In diffusion in bulk hcp Ru | PBEsol (remark: the same calculation in r2SCAN missed its lab check) | migration barrier of the pair of substitutional In and a vacancy on Ru sites: 2.56 eV